DFT results

* excess Rh atom dissolved in P-doped SiO2 glass with P:Si of 1:8, q = +2, midgap Fermi level, mean over the most stable site in each supercell: PBEsol on r2SCAN geometries (remark: not checked against measurements; the glass is a bond-switching model) heat of solution relative to bulk Rh 5.99 eV, solution energy relative to an isolated Rh atom -0.69 eV
* cubic Mo3Si (space group Pm-3n, No. 223), Pt_Mo center: RPBE on r2SCAN geometries (remark: not checked against measurements) Pt impurity formation energy, referenced to bulk Pt and bulk Mo 1.19 eV
* WSi2 (space group I4/mmm), Ir on W's site, rich limits set by the pure elements or spontaneous vacancies, ignoring other compounds: PBEsol on r2SCAN geometries (remark: not checked against measurements; may not be converged with the cell's size) Ir impurity formation energy in the W-rich limit, referenced to bulk Ir 1.22 eV, Ir impurity formation energy in the Si-rich limit, referenced to bulk Ir -0.12 eV
* TaC (space group Fm-3m), interstitial P, most stable site, P takes a site of C and pushes that atom out, P next to 1 C, host C displaced off the lattice sites, P taken from P2 gas: PBEsol on rescaled r2SCAN geometries (remark: not checked against measurements; the small cell strains the interstitial, raising its energy) heat of solution without zero-point correction 5.83 eV, heat of solution with the ZPE correction calculated in r2SCAN 5.89 eV